First-principles data

crystal, symmetry, system, theory, strain energy per atom [meV/atom], average of the two in-plane principal stresses (tension taken as positive) [GPa]
Zn2ScAl3O8, R-3m, +0.8% biaxial strain in the (0001) plane, CHGNet 0.3.0 (machine-learned potential), 1.029, 1.956
TiWO5, "Pmn2_1, #31", "+2.4% biaxial strain in the (001) plane, other dimensions held", PBE, 12.67, 6.099
SiO2, Ima2, +1.5% biaxial strain in the (001) plane, PET-OMat-S (machine-learned potential), 3.219, 1.828
Zn2SSe, P3m1, "+3% biaxial strain in the (0001) plane, other dimensions held", Stillinger-Weber (force field), 20.53, 4.914